a Σ = 13 (320)[001] symmetrical tilt grain boundary decorated with tantalum in face-centred cubic Cu (areal solute density 1.45 atoms/nm²) was studied in RPBE (remark: the same calculation in r2SCAN missed its lab check), where its strongest-binding-site segregation energy, relative to the most stable site in bulk Cu (negative if bound) equals -0.59 eV.